DFT results

Q: What does rev-vdW-DF2 give for a freestanding buckled arsenene monolayer with one adsorbed Ni atom (remark: depends on the cell's size; such values missed their lab check)?
A: The (+1/0) charge transition level above the VBM is -0.15 eV, the (+1/0) charge transition level below the CBM is 1.72 eV and the (+1/0) transition level referenced to vacuum is -5.64 eV.

Task: estimate the r²SCAN+rVV10 result for the reaction GaMe3 → GaMe2* + Me* (dissociative adsorption) on bare siloxane-terminated α-quartz SiO2(0001) (1.44 nm² cell).
Answer: zero-point energy correction to the activation barrier from the adsorbed state 0.05 eV, zero-point vibrational energy (ZPVE) correction to the transition state energy with respect to the isolated reactants 0.11 eV and ZPE contribution to the adsorption energy of the intact reactant 0.06 eV

Q: What does r²SCAN molecular dynamics give for one impact of a neutral 50 eV Ar atom on Si(111), with one OH on each top Si atom (incident along the normal, on a line that passes 1.68 Å from O 1.7 Å above the top and 1.72 Å from Si at the top, slab at 0 K, at the moment of the greatest force on the projectile) (remark: the slab is thin for this impact; one trajectory, not a mean)?
A: The projectile depth d below the host's uppermost atom (d < 0 above it) is 2.71 Å.

Task: estimate the HSE06 on r²SCAN geometries result for GeTe (R3m, #160) (polar rhombohedral structure, in compression along [10-10], other stresses relaxed) (remark: past the first instability in r2SCAN; on a coarse k-mesh that may miss the band edges).
Answer: band-gap energy at the highest point of the r2SCAN stress–strain curve 0.00 eV

Q: What does DFT-PBEsol give for ZrO2:(Ca,Mo) in the polar Pca2₁ phase, on 6.25% and 6.25% of cation sites respectively (stress-free, one quasi-random Zr28Ca2Mo2O64 cell, single domain, axis 1 the long one and 3 along the polarization as counted from fluorite) (remark: not checked against measurements)?
A: The piezoelectric constant e33 is -1.89 C m⁻², the piezoelectric constant e31 is -2.30 C m⁻², the piezoelectric constant e32 is -2.09 C m⁻², the piezoelectric constant e15 is -0.30 C m⁻² and the piezoelectric constant e24 is 0.86 C m⁻².

Task: estimate the harmonic transition-state theory on optB88-vdW//rev-vdW-DF2 result for the reaction Ni(CH3N(CH3)CH2C(CH3)O)(dmap)* → Ni(dmap)* + CH3N(CH3)CH2C(CH3)O* on Al-terminated NiAl(100) (dmap: 1-dimethylamino-2-propoxide) (remark: the same calculation in rev-vdW-DF2 missed its lab check on barriers; close to its periodic image, so may depend on the cell's size; an earlier saddle may be higher).
Answer: decadic logarithm of the forward rate coefficient in s⁻¹ at 200 °C 6.5, decadic logarithm of the forward rate coefficient in s⁻¹ at 300 °C 7.6 and decadic logarithm of the forward rate coefficient in s⁻¹ at 400 °C 8.4

Task: estimate the PBEsol on HSE06 geometries result for a regular C-C bond with added NH (charge +1; spin moment 1 μB; 0.1 Å into the 4H-SiC from the interface at the Si face (0001) of 4H-SiC; nearest its centre are C at 0.8 Å, N at 0.9 Å and H at 1.3 Å) in a stack of 4H-SiC/SiO2 heterostructure formed on the polar faces (model no. 4) (remark: atoms' shifts narrowly missed their lab check; one small model of the interface; a bond of the stack has broken; the named bond stays whole, and another breaks).
Answer: defect-induced O 1s BE shift in the initial-state approximation (one atom, 2.8 Å from the defect center) 0.60 eV, defect-induced C 1s BE shift in the initial-state approximation (one atom, 2.9 Å from the defect center) -0.03 eV, defect-induced Si 2p BE shift in the initial-state approximation (one atom, 3.2 Å from the defect center) 0.56 eV, defect-induced O 1s BE shift in the initial-state approximation (one atom, 3.2 Å from the defect center) 0.62 eV, defect-induced Si 2p BE shift in the initial-state approximation (one atom, 3.3 Å from the defect center) 0.55 eV and defect-induced O 1s BE shift in the initial-state approximation (one atom, 3.3 Å from the defect center) 0.55 eV

Task: estimate the r²SCAN with HSE06 band edges result for the Ir_{Ti} defect in Pb2ZrTiO6 (R3m, #160).
Answer: zero-phonon energy for electron capture at a centre of charge 0 2.07 eV, lattice reorganization energy λ (e⁻ capture, initial q = 0) 0.59 eV, average phonon energy for electron capture in charge state 0 70 meV, S (Huang–Rhys, lower bound) for e⁻ capture at q = 0 8.5, classical barrier height E_b for radiationless electron capture at defect charge 0 0.92 eV and emission FWHM at room temperature for electron capture in charge state 0 0.51 eV

Task: estimate the harmonic transition-state theory on rev-vdW-DF2 result for the reaction Ir(MeCp)* + O* → Ir* + cyclo[C(CH3)CH(O)CHCHCH]* on Ir(100) (remark: this method missed its lab check on barriers; the saddle is only one stage's, and another may be higher; DFT didn't follow the whole path).
Answer: log10 k_fwd (s⁻¹ per site, unit coverages) at 200 °C -14.1, log10 k_fwd (s⁻¹ per site, unit coverages) at 300 °C -9.6, log10 k_fwd (s⁻¹ per site, unit coverages) at 400 °C -6.5 and log10 of the site-normalized backward rate constant in s⁻¹ at unit coverages, 300 °C -1.8

Task: estimate the r²SCAN molecular dynamics result for the recoil ejection of F from the surface of a-InGaZnO4, initially bare, after adding HF at 1.7 nm⁻² (kick along the outward normal to the F atom, which has 1 F-Ga bond to the surface and lies 0.36 Å below the highest atom, 1.16 nm² cell at 0 K, one trajectory after a recoil of 6.48 eV) (remark: a learned potential made the glass).
Answer: potential energy gain after 6.85 fs 1.13 eV, potential energy gain after 14.69 fs 2.58 eV, potential energy gain after 23.61 fs 3.62 eV, potential energy gain after 34.11 fs 4.31 eV, potential energy gain after 46.11 fs 4.72 eV and potential energy gain after 59.61 fs 4.97 eV

Task: estimate the r²SCAN on HSE06 geometries result for the Al_{Zr}–Ta_{Zr} pair in monoclinic ZrO2 (charge -1, spin 1/2, about C1 symmetry, nucleus: Zr with 7 O at 2.06 to 2.34 Å, 3.24 Å from the atom with the most spin) (remark: not checked against measurements).
Answer: e²qQ/h (⁹¹Zr) 22.8 MHz

Task: estimate the rev-vdW-DF2 with HSE06 band edges result for the Nb_{C} defect in Si2CN4 (Aea2, #41) (with the pure elements as reservoirs) (remark: not converged with the cell's size; not checked against measurements).
Answer: formation energy (E_F = E_g/2) 1.26 eV and energetically most favorable charge state, Fermi level halfway between VBM and CBM 1 e